Simulation summary

Zr5Ge2As (space group I4/mcm) | r²SCAN | colour parameter L*: 73 | CIE 1976 a* coordinate: 1 | yellowness (b*): 0.00 | chroma in the CIE L*a*b* colour space: 1